DFT results

Crystal  Space group  Functional  Density [g/cm³]  Energy above competing phases [meV/atom]  Cohesive energy [eV/atom]
CaMg$_{2}$SbAs  P3m1  DFT-r2SCAN  3.67  24  3.17